Simulation summary

formula	space group	case	theory	result
(1 1 1)-oriented monoclinic Ni3GeS4 surface	C2	S termination above 3 S and, on the other side, 2 Ni termination above Ge	r2SCAN meta-GGA	averaged surface energy E_surf 0.48 J/m2; isotropic part of the mean tensile surface stress 0.4 N/m
(0 1 1)-oriented monoclinic LiLa2IrO6 surface	P2_1/c	O termination above La and, on the other side, 2 Li termination above O	r2SCAN meta-GGA	averaged surface energy E_surf 0.98 J/m2; isotropic part of the mean tensile surface stress 0.0 N/m
(1 1 0)-oriented orthorhombic Nb5Ga surface	Cmmm	Ga termination above Nb and, on the other side, Nb termination above Nb and Nb	r2SCAN meta-GGA	averaged surface energy E_surf 2.33 J/m2; isotropic part of the mean tensile surface stress 2.6 N/m
(0 1 0)-oriented triclinic CoMnV4O12 surface	P1	O (out of VO) termination above V (out of VO) and O and, on the other side, O (out of VO) termination above V (out of VO) and 2 O	r²SCAN+U	averaged surface energy E_surf 0.38 J/m2; energy of occupied surface states above the valence band maximum 0.14 eV; isotropic part of the mean tensile surface stress 0.5 N/m
HoPdGa	Pnma	(100) surface, ending in half a plane of Ho over Ho and, on the other side, ending in half a plane of Ho over Ga	r2SCAN meta-GGA	averaged surface energy E_surf 1.43 J/m2; isotropic part of the mean tensile surface stress 0.6 N/m
CeMgPt	P-62m	(10-11) surface, ending in Mg over Ce and, on the other side, ending in Ce over Mg	r2SCAN meta-GGA	averaged surface energy E_surf 1.11 J/m2; isotropic part of the mean tensile surface stress 1.3 N/m
(0 2 1)-oriented monoclinic InGa2Sb3 surface	Cc	Ga termination above Sb and, on the other side, Sb termination above Ga	r²SCAN+rVV10	averaged surface energy E_surf 0.71 J/m2; isotropic part of the mean tensile surface stress 0.5 N/m
(1 0 0)-oriented monoclinic Mg4Ag2In5 surface	P2/m	a half-occupied layer of In termination above In and In and, on the other side, a half-occupied layer of In termination above Mg	r2SCAN meta-GGA	averaged surface energy E_surf 0.60 J/m2; isotropic part of the mean tensile surface stress 1.3 N/m
(0001)-oriented hexagonal Zr2V3Ru surface	P6_3/mmc	Zr termination above Ru and, on the other side, 3 V termination above Zr	r2SCAN meta-GGA	averaged surface energy E_surf 2.50 J/m2; isotropic part of the mean tensile surface stress 1.0 N/m
(0001)-oriented rhombohedral titanium(III) sulfide surface	R-3	3 S termination above 3 Ti and, on the other side, Ti termination above 3 S	r2SCAN meta-GGA	averaged surface energy E_surf 0.92 J/m2; isotropic part of the mean tensile surface stress -0.8 N/m
TiAl3-type Pd3In	I4/mmm	(001) surface, ending in 2 Pd over PdIn and, on the other side, ending in PdIn over 2 Pd	r2SCAN meta-GGA	averaged surface energy E_surf 1.59 J/m2; isotropic part of the mean tensile surface stress 2.5 N/m
Nd3ReO7	Cmcm	(110) surface, ending in O over O and Nd and, on the other side, ending in 2 O over O	r2SCAN meta-GGA	averaged surface energy E_surf 1.08 J/m2; isotropic part of the mean tensile surface stress 0.2 N/m
(0 0 1)-oriented tetragonal ThZn4 surface	I4/mmm	a half-occupied layer of Zn termination above Th and, on the other side, a half-occupied layer of Zn termination above 2 Zn	r2SCAN meta-GGA	averaged surface energy E_surf 1.54 J/m2; isotropic part of the mean tensile surface stress 0.3 N/m
(1 1 0)-oriented monoclinic Rh7Bi4S4 surface	C2/m	2 Rh termination above Rh and, on the other side, Rh termination above 2 S	r2SCAN meta-GGA	averaged surface energy E_surf 0.96 J/m2; isotropic part of the mean tensile surface stress 0.7 N/m
(10-10)-oriented hexagonal HfNiGa surface	P-62m	HfNiGa termination above Ga and, on the other side, Ga termination above Ni	r2SCAN meta-GGA	averaged surface energy E_surf 2.24 J/m2; isotropic part of the mean tensile surface stress 2.0 N/m
(1 1 0)-oriented tetragonal Nb3Si2 surface	P4/mbm	a half-occupied layer of Si termination above Nb and, on the other side, a half-occupied layer of Si termination above Nb2Si2	r2SCAN meta-GGA	averaged surface energy E_surf 2.42 J/m2; isotropic part of the mean tensile surface stress 2.7 N/m
(1 0 0)-oriented orthorhombic HgCd2S3 surface	Cmc2_1	CdS termination above CdS and, on the other side, HgS termination above CdS	r²SCAN+rVV10	averaged surface energy E_surf 0.43 J/m2; isotropic part of the mean tensile surface stress 0.2 N/m
(1 0 0)-oriented manganese aluminate spinel surface	Fd-3m	a half-occupied layer of Mn termination above 2 O	r²SCAN+U	averaged surface energy E_surf 1.49 J/m2; energy of occupied surface states above the valence band maximum 1.03 eV; E_CBM − E_SS (lowest unoccupied surface state) 0.61 eV; isotropic part of the mean tensile surface stress 1.4 N/m
(0 0 1)-oriented tetragonal SrAu2Ga2 surface	P4/nmm	a half-occupied layer of Sr termination above Ga and, on the other side, a half-occupied layer of Sr termination above Au	r2SCAN meta-GGA	averaged surface energy E_surf 0.98 J/m2; isotropic part of the mean tensile surface stress -0.3 N/m
(1 0 1)-oriented tetragonal NdFe2Si2 surface	I4/mmm	Nd termination above Fe and, on the other side, Fe termination above Si	r2SCAN meta-GGA	averaged surface energy E_surf 1.80 J/m2; isotropic part of the mean tensile surface stress 0.0 N/m
(0 0 1)-oriented tetragonal YFeCoB2 surface	I-4m2	B termination above FeCo and, on the other side, Y termination above B	r2SCAN meta-GGA	averaged surface energy E_surf 2.05 J/m2; isotropic part of the mean tensile surface stress 0.5 N/m
half-Heusler MnNiSb	F-43m	(100) surface, ending in Ni over MnSb and, on the other side, ending in MnSb over Ni	r2SCAN meta-GGA	averaged surface energy E_surf 1.47 J/m2; isotropic part of the mean tensile surface stress 0.7 N/m
(0 0 1)-oriented A-site-ordered BaLaMn2O6 surface	-	Mn termination above 2 O and, on the other side, BaO termination above Mn	r2SCAN meta-GGA	averaged surface energy E_surf 1.05 J/m2; isotropic part of the mean tensile surface stress 2.6 N/m
In4Sb3As	P-43m	(110) surface, ending in InSb2 over In and, on the other side, ending in In2SbAs over In2Sb2	r²SCAN+rVV10	averaged surface energy E_surf 0.57 J/m2; isotropic part of the mean tensile surface stress 0.4 N/m
Pr5Ni6In11	Cmmm	(010) surface, ending in Ni over 2 Ni and, on the other side, ending in PrIn5 over Ni	r2SCAN meta-GGA	averaged surface energy E_surf 1.15 J/m2; isotropic part of the mean tensile surface stress 1.5 N/m
(1 0 1)-oriented triclinic RuSi4P4 surface	P1	a half-occupied layer of P termination above P and Si and, on the other side, a half-occupied layer of P termination above Si	r2SCAN meta-GGA	averaged surface energy E_surf 1.47 J/m2; isotropic part of the mean tensile surface stress 2.9 N/m
(1 0 1)-oriented tetragonal BaPdSn3 surface	I4mm	Sn termination above Pd and, on the other side, Ba termination above Sn and Sn	r2SCAN meta-GGA	averaged surface energy E_surf 0.77 J/m2; isotropic part of the mean tensile surface stress 0.8 N/m
(1 0 0)-oriented tetragonal Mn5Sn7 surface	I4mm	Mn3Sn3 termination above 2 Sn and, on the other side, 2 Sn termination above Mn	r2SCAN meta-GGA	averaged surface energy E_surf 0.74 J/m2; isotropic part of the mean tensile surface stress 1.0 N/m
(0001)-oriented hexagonal MnCu4In surface	P6_3mc	3 Cu termination above Mn and, on the other side, In termination above Cu	r2SCAN meta-GGA	averaged surface energy E_surf 1.53 J/m2; isotropic part of the mean tensile surface stress 1.8 N/m
(1 0 1)-oriented T′-La2PdO4 surface	-	PdO termination above O and, on the other side, O termination above La	r2SCAN meta-GGA	averaged surface energy E_surf 1.05 J/m2; isotropic part of the mean tensile surface stress 1.2 N/m
Sc3Ir4Al	Pmmm	(001) surface, ending in ScIr over ScIr and IrAl and, on the other side, ending in ScIr over IrAl	r2SCAN meta-GGA	averaged surface energy E_surf 2.13 J/m2; isotropic part of the mean tensile surface stress 3.0 N/m
(10-11)-oriented rhombohedral Ba3Mn2IrO9 surface	R-3m	BaO termination above Ba and, on the other side, Ba termination above O	r2SCAN meta-GGA	averaged surface energy E_surf 0.78 J/m2; isotropic part of the mean tensile surface stress 1.0 N/m